DFT (PBEsol) gives a two-dimensional (2D) nanosheet of GaIn3Te4 (ε = +1.5% along the shortest lattice translation, zero transverse strain) an E_strained − E_unstrained of 1.226 meV atom⁻¹ and a uniaxial membrane stress (negative in compression) of 0.695 N/m.
r2SCAN meta-GGA predicts that HfO6TaY in P-31c has a volumetric mass density of 7.652 g/cc, a ⟨dNN⟩ of 2.038 Å, a lattice parameter a of 5.335 Å, a lattice parameter c of 9.586 Å and an average distance from the Hf site to its 6 nearest neighbors of 2.071 Å.
LAK predicts that Ge2HgMgP4 in I-4 has a median energy of optical transitions of 4.459 eV.
HSE06 hybrid DFT predicts that Cd3Mg3S2Se4 in P3m1 (uniaxial [11-20] strain of -1%) has an average electron effective mass of 0.19 m_e.
DFT (PBEsol) predicts that Co2Ga2Sr in Fddd has a mean atomic volume of 17.7 Å³/atom.
DFT (PBEsol) gives Na2FeGeS4 in C2 (spins up-up-down) a maximum atom-resolved spin moment of 3.132 μ_B and a total energy with respect to the ferromagnetically initialised state of 2.591 meV per Fe atom.
HSE06 hybrid DFT predicts that WPd3Cu2 in P4/mmm (+2% biaxial strain in the (001) plane) has a calculated band gap Eg of 0.00 eV.
PET-OMat-S (machine-learned potential) predicts that Fe4Rh in I4/m (remark: without LO-TO splitting) has a highest optical phonon frequency at Γ of 283 1/cm.
r2SCAN meta-GGA predicts that CoO4Ti2 in Fd-3m (remark: doubtful) has a calculated band gap Eg of 0.00 eV.
MACE-MPA-0 (machine-learned potential) gives Co3Pd2 in P4/mmm a bulk modulus of 177 GPa.
BEEF-vdW gives HKSn in P2_1/m a lowest zone-center optical phonon frequency (negative if imaginary) of 70.17 1/cm.
DFT (PBEsol) gives AuCu3-type LaSn3 a ⟨vF⟩ of 6.265 10⁵ m/s.
HSE12s gives anti-ThCr2Si2-type BiGd2O2 (biaxially strained by +1% in the (001) plane) a mean atomic volume of 21.2 Å³/atom.
LAK gives TiRuPt2Si5 in P3m1 (+1.5% uniaxial strain along [0001]) a DOS within ~0.2 eV of EF of 0.324 states/eV per atom.
rev-vdW-DF2 predicts that PbScSe3 in Cmc2_1 has a mean atomic volume of 26.8 Å³/atom.
HSE06 hybrid DFT predicts that Ag2Cu2Pd3 in C2/m has a mean atomic volume of 14.9 Å³/atom.